Q: What does PBE0-D3(BJ)//ωB97X-D3(BJ) give for the gas-phase dissociative ionization e⁻ + GaH(NMe2)2 → GaH(NMe2)⁺ + NMe2 + 2 e⁻ (remark: not checked against measurements)?
A: The thermochemical reaction threshold ΔE(0 K) is 9.62 eV.

Task: estimate the ωB97M-V//ωB97X-D3(BJ) result for the gas-phase dissociative ionization e⁻ + GeCl3(NHtBu) → GeCl2(NHtBu) + Cl⁺ + 2 e⁻ (remark: not checked against measurements).
Answer: thermochemical reaction threshold ΔE(0 K) 16.84 eV

Task: estimate the r²SCAN-D4//ωB97X-D3(BJ) result for dissociative electron attachment to gas-phase SiClBrI2 yielding SiClI2⁻ + Br (remark: not checked against measurements).
Answer: thermochemical reaction threshold ΔE(0 K) 0.61 eV

Q: What does ωB97M-V//ωB97X-D3(BJ) give for the gas-phase dissociative ionization e⁻ + CrO3 → CrO2 + O⁺ + 2 e⁻ (remark: not checked against measurements; unsure, as CCSD(T) disagrees; the double hybrid and the other functionals disagree)?
A: The thermochemical reaction threshold ΔE(0 K) is 17.69 eV.

Q: What does B2GP-PLYP-D3(BJ)//ωB97X-D3(BJ) give for the gas-phase dissociative electron attachment e⁻ + TaO(OMe)3 → TaO(OMe)2⁻ + OCH3 (remark: not checked against measurements)?
A: The thermochemical reaction threshold ΔE(0 K) is 4.06 eV.

Q: What does r²SCAN-D4//ωB97X-D3(BJ) give for the gas-phase ion-pair formation e⁻ + TiCpBr → TiCp⁺ + Br⁻ + e⁻ (remark: not checked against measurements)?
A: The thermochemical reaction threshold ΔE(0 K) is 7.13 eV.

Task: estimate the r²SCAN-D4//ωB97X-D3(BJ) result for the gas-phase dissociative electron attachment e⁻ + SiFClBrI → SiFClBr⁻ + I (remark: not checked against measurements).
Answer: thermochemical reaction threshold ΔE(0 K) 0.37 eV

Q: What does r²SCAN-D4//ωB97X-D3(BJ) give for the gas-phase ion-pair formation e⁻ + CH3Cl → CH3⁺ + Cl⁻ + e⁻ (remark: not checked against measurements)?
A: The thermochemical reaction threshold ΔE(0 K) is 9.97 eV.